Simulation summary

* gaseous GeH3(NHMe), name: (methylamino)germane: binary-encounter-Bethe (BEB) theory on G0W0 levels//ωB97X-D3(BJ) (remark: not checked against measurements) total ionisation cross section σ_ion for 70 eV electrons 10.4 Å², total ionisation cross section σ_ion for 100 eV electrons 9.92 Å², total ionisation cross section σ_ion for 200 eV electrons 7.65 Å², total ionisation cross section σ_ion for 500 eV electrons 4.38 Å², total ionisation cross section σ_ion for 1000 eV electrons 2.63 Å²
* gaseous SnCl2(OH), name: dichloro(hydroxo)tin: binary-encounter-Bethe (BEB) theory on G0W0 levels//ωB97X-D3(BJ) (remark: not checked against measurements) total ionisation cross section σ_ion for 70 eV electrons 12.4 Å², total ionisation cross section σ_ion for 100 eV electrons 11.9 Å², total ionisation cross section σ_ion for 200 eV electrons 9.29 Å², total ionisation cross section σ_ion for 500 eV electrons 5.35 Å², total ionisation cross section σ_ion for 1000 eV electrons 3.21 Å²